Task: estimate the r2SCAN result for a Zn atom (neighbours O at 1.94, 1.95 and 2.02 Å; H at 1.66 Å; nearest metal Zn at 2.93 Å; 1.66 Å from the defect) at an O vacancy holding two H (charge 0; as two H on metals; the missing O was bonded to 3 In and 1 Zn; nearest metals In at 2.1 Å, In at 2.3 Å, Zn at 2.3 Å, In at 2.4 Å and Zn at 2.9 Å) in amorphous InGaZnO₄ (remark: such values missed their lab check; a learned potential made the glass; includes a lasting rearrangement of the glass).
Answer: ⁶⁷Zn quadrupolar coupling constant C_Q -15.6 MHz and electric field gradient asymmetry parameter 0.83